DFT results

[mBJ] tetragonal SrSnO3, at 6 GPa: photon energy at which the absorption coefficient reaches 10 μm⁻¹ = 5.584 eV, reflectance at 589 nm = 8.562 %, index of refraction at 589 nm = 1.827, extinction coefficient k at 589 nm = 0.000, index of refraction at 193 nm = 2.055, extinction coefficient k at 193 nm = 0.203
[SCAN] PbSe in I4/mmm: photon energy at which the absorption coefficient reaches 10 μm⁻¹ = 1.582 eV, reflectance at 589 nm = 47.67 %, index of refraction at 589 nm = 5.098, extinction coefficient k at 589 nm = 1.337, index of refraction at 193 nm = 0.896, extinction coefficient k at 193 nm = 1.179; vs observed: PbSe (Fm-3m): refractive index 4.624 (at 1060 nm)
[r2SCAN+D3(BJ)] Sr2SI2 in P-3m1: photon energy at which the absorption coefficient reaches 10 μm⁻¹ = 3.975 eV, reflectance at 589 nm = 12.40 %, index of refraction at 589 nm = 2.087, extinction coefficient k at 589 nm = 0.000, index of refraction at 193 nm = 2.433, extinction coefficient k at 193 nm = 1.284
[evGW0@r2SCAN] HRhS2 in Pmn21: photon energy at which the absorption coefficient reaches 10 μm⁻¹ = 1.666 eV, reflectance at 589 nm = 46.34 %, index of refraction at 589 nm = 4.098, extinction coefficient k at 589 nm = 2.135, index of refraction at 193 nm = 1.767, extinction coefficient k at 193 nm = 1.412
[hybrid DFT (HSE06)] HgTe in P3221, -3.6% uniaxial strain along [0001], other dimensions held: photon energy at which the absorption coefficient reaches 10 μm⁻¹ = 2.288 eV, reflectance at 589 nm = 37.97 %, index of refraction at 589 nm = 4.200, extinction coefficient k at 589 nm = 0.202, index of refraction at 193 nm = 1.095, extinction coefficient k at 193 nm = 1.751; vs observed: unstrained HgTe (F-43m): refractive index 3.7
[DFT (PBEsol)] Ga2AlN2P in Imm2, +1% biaxial strain in the (010) plane, other dimensions held: photon energy at which the absorption coefficient reaches 10 μm⁻¹ = 2.849 eV, reflectance at 589 nm = 26.20 %, index of refraction at 589 nm = 3.084, extinction coefficient k at 589 nm = 0.188, index of refraction at 193 nm = 2.413, extinction coefficient k at 193 nm = 2.252
[DFT (r2SCAN)] Zn5CuSiO8 in Immm: photon energy at which the absorption coefficient reaches 10 μm⁻¹ = 3.659 eV, reflectance at 589 nm = 14.33 %, index of refraction at 589 nm = 2.191, extinction coefficient k at 589 nm = 0.217, index of refraction at 193 nm = 2.124, extinction coefficient k at 193 nm = 0.752
[Hartree-Fock] SnGe2Br6 in C2/m: photon energy at which the absorption coefficient reaches 10 μm⁻¹ = 8.889 eV, reflectance at 589 nm = 9.499 %, index of refraction at 589 nm = 1.891, extinction coefficient k at 589 nm = 0.000, index of refraction at 193 nm = 2.141, extinction coefficient k at 193 nm = 0.000